Computed values

Formula & Symmetry & System & Method & Remark & Result \\
\hline
Pd5Sc4Y & P4/mmm & (101)-oriented surface, slab thickness = 13.0 Å & r2SCAN & - & average distance from each atom to its closest neighbor 2.766 Å; geometric slab thickness excluding atomic radii 12.01 Å; separation of the closest pair of atoms 2.660 Å \\
Ag13In3 & Amm2 & - & HISS & doubtful & average DOS within approximately ±0.4 eV of the Fermi level 0.220 states/eV per atom \\
PtSnHfSe6 & R3 & nanosheet, 1 ML & r²SCAN+D3(BJ) & - & electron affinity (EA) 4.81 eV \\
Cu3Y3Cd2Mg & Amm2 & - & PET-MAD-S 1.6 (machine-learned potential) & - & incompressibility 63 GPa \\
W7Ta & Pm-3 & - & BEEF-vdW & - & average DOS within approximately ±0.4 eV of the Fermi level 0.571 states/eV per atom \\
La2Al2Se & - & (11-20) film, about 9 Å thick (on the ordered crystal's own axes), with Lu for the outermost La & r2SCAN & - & E_vac − EF 4.01 eV \\
Ga3Pd2Mg2 & C2/m & (001)-oriented surface, slab thickness = 6.2 Å & PBEsol & - & average DOS within approximately ±0.2 eV of the Fermi level 0.864 states/eV per atom \\
AgRuSrP & P4/nmm & - & MACE-MPA-0 (machine-learned potential) & - & volume 22.4 Å3/atom \\